Calculated properties

trigonal Ga4Te3Se (P-3m1), antimony atom occupying a tellurium lattice site (site 3 of 3), 1 in 18
functional: LDA
calculated energy of the lowest unoccupied state relative to the highest occupied state: 0.000 eV